First-principles data

Calculations on orthorhombic barium strontium oxide (Ba3SrO4) (Cmmm, no. 65) with r²SCAN yield a computed band gap of 2.4 eV. Calculations on rhombohedral cadmium zinc selenide (CdZn4Se5) (R3m, no. 160) with PET-MAD-S 1.6 (machine-learned potential) (remark: without LO-TO splitting) yield a highest zone-center phonon of 239 cm⁻¹. With r2SCAN+rVV10, we obtain for orthorhombic manganese carbide (Mn2C) (Pnnm, no. 58) a volume of 10 Å³ per atom. Calculations on tetragonal Mg3SeTe2 (I-4m2, no. 119) with PET-MAD-S 1.6+D3(BJ) (machine-learned potential) yield an elastic constant C44 of 21.33 GPa, a Poisson's ratio (Hill average) of 0.336, a longitudinal speed of sound in a polycrystal of 4.037 km/s, a transverse speed of sound in a polycrystal of 2.006 km/s and an elastic Debye temperature of 214.4 K. Calculations on Hf2CCd (R3m) with MACE-MPA-0 (machine-learned potential) yield an elastic constant C44 of 48.94 GPa, a Poisson's ratio (Hill average) of 0.271, a longitudinal speed of sound in a polycrystal of 4.095 km/s, a transverse speed of sound in a polycrystal of 2.297 km/s and an elastic Debye temperature of 292.0 K. With PET-OMAD-S (machine-learned potential), we obtain for rhombohedral rubidium lanthanum sulfide (RbLaS2) (R-3m, no. 166) (remark: without LO-TO splitting) a highest zone-center phonon of 202 cm⁻¹. Calculations on hexagonal TiPtAl intermetallic (P63/mmc, no. 194) with PBEsol yield a formation energy of -0.9 eV per atom. Calculations on BaTaNbO6 (Cm) (+1.5% uniaxial strain along [001], other dimensions held) with PBEsol yield an energy relative to the unstrained cell of 1.393 meV/atom and a uniaxial stress, positive in tension of 1.866 GPa. Calculations on cubic Ru2CuAl intermetallic (Fm-3m, no. 225) with PBEsol (remark: without LO-TO splitting) yield a highest zone-center phonon of 339 cm⁻¹. With PET-OMat-S (machine-learned potential), we obtain for BaMg2AgZn (I4mm) a lowest optical phonon at the zone centre (negative if imaginary) of 77.27 cm⁻¹. Calculations on Ti3N2 (R-3c) with HSE12 yield a density of states within about 0.2 eV of the Fermi level of 0.266 states/eV per atom. Calculations on rhombohedral lead tin sulfide (PbSn4S5) (R-3m, no. 166) with PET-OMat-S (machine-learned potential) (remark: without LO-TO splitting) yield a highest zone-center phonon of 228 cm⁻¹. With PET-OMat-S (machine-learned potential), we obtain for LaTiZnGe2 (I-4m2) a formation energy of -0.6 eV per atom. With PET-MAD-S 1.6 (machine-learned potential), we obtain for alpha-Hf (+1% (10-10) biaxial strain, out-of-plane dimension fixed) a lowest optical phonon at the zone centre (negative if imaginary) of 80.39 cm⁻¹. With HSE06, we obtain for tetragonal Be2SSe (I-42d, no. 122) (-0.8% uniaxial deformation along [100]) a computed band gap of 3.7 eV. Calculations on trigonal Sn4Ge2SeTe5 (P3m1, no. 156) with r²SCAN yield an electron effective mass of 0.28 electron masses.